Calculated properties

SrPtPb [P213] by LAK -> density of states within about 0.4 eV of the Fermi level 0.456 states/eV per atom